Calculations on Rh<sub>3</sub>Ni<sub>3</sub>Cu<sub>2</sub>Al<sub>8</sub> [P4/mmm, #123] with r2SCAN yield a cell parameter a of 4.153 Å and a length of lattice vector c of 11.71 Å. With r2SCAN, we obtain for Rh<sub>4</sub>InSn<sub>6</sub> [I-42m, #121] an enthalpy of formation of -0.39 eV atom⁻¹. Calculations on a Ni substitutional on Au (site 1 of 2) in VAu<sub>3</sub> [I4/mmm, #139] (1/24 substitution) with r2SCAN yield a substitution energy of 0.37 eV. With r2SCAN, we obtain for a neutral Mg-on-Zn antisite in Mg<sub>2</sub>ZnSb<sub>2</sub> [P3m1, #156] (vs. pure elements, 45 atoms/cell) a formation enthalpy of -0.76 eV. Calculations on a N substitutional on C (site 4 of 6) in Sn<sub>2</sub>Si<sub>5</sub>C<sub>6</sub>Ge [R3m, #160] (1/18 substitution) with r2SCAN+SOC yield a DOS within ~0.4 eV of E<sub>F</sub> of 0.118 states/eV per atom. With r2SCAN, we obtain for YBi<sub>2</sub>ScO<sub>6</sub> [P1, #1] (remark: doubtful) a hole conductivity effective mass (directional harmonic mean) of 2.693 m_0. Calculations on a neutral Ni vacancy (site 2 of 4) in Mg3HfNi8 [Cm] (36-atom cell) with HSE06 yield a DOS within ~0.4 eV of E<sub>F</sub> of 0.541 states/eV per atom. With PBEsol, we obtain for the (001) surface of Sc3As2S [Immm] (11.3 Å film) a DOS within ~0.2 eV of E<sub>F</sub> of 0.472 states/eV per atom. Calculations on a neutral Ir-site vacancy (8-fold site) in Ir<sub>2</sub>Ni<sub>3</sub>Cu<sub>3</sub>Al<sub>8</sub> [P4mm, #99] (vs. pure elements, 32 atoms/cell) with r2SCAN yield a formation enthalpy of 2.02 eV. Calculations on a Li substitutional on Au in Be<sub>12</sub>Au [I4/mmm, #139] (1/4 substitution) with PBEsol yield a DOS within ~0.4 eV of E<sub>F</sub> of 0.241 states/eV per atom. With PBEsol+DMFT, we obtain for a Si substitutional on B in MnB<sub>2</sub>GeO<sub>6</sub> [R-3, #148] (1/8 substitution) a largest long-lived d-shell local moment in the paramagnetic state of 4.871 μB and a max. d-shell μ<sub>inst</sub> of 4.884 μB. Calculations on F substituting for O (5-fold site) in Rb3FeO3 [C2/m] (1 in 12) with PBEsol yield a net spin magnetization integrated over the cell of 1 μB and a maximum local spin moment of 3.397 μB. With LDA, we obtain for Cs<sub>2</sub>Rh<sub>2</sub>NiS<sub>4</sub>(110) [Fmmm, #69] (slab thickness = 7.6 Å) a work function of 3.73 eV. Calculations on a neutral Gd-site vacancy in BaGdO<sub>3</sub> [R-3c, #167] (30-site supercell) with HSE06 yield a spin polarization near the Fermi level of 99.76 %, a net spin magnetization integrated over the cell of 26 μB and a maximum local spin moment of 6.804 μB. With r2SCAN+D3(BJ), we obtain for an Y substitutional on Hf in HfS<sub>3</sub> [P2<sub>1</sub>/m, #11] (1/8 substitution) a substitution energy of 0.36 eV. Calculations on NbW2Se6 [Cm] with r2SCAN+D3(BJ) yield an average distance from W to its 6 nearest neighbors of 2.535 Å.